* N in an interstitial site at the (011) twin boundary of MnP-structured NiSi, solute coverage of one atom per 0.66 nm²: r²SCAN (remark: not checked against measurements) minimum segregation energy over all sites, referenced to an interstitial site in bulk NiSi (negative = attractive) -0.48 eV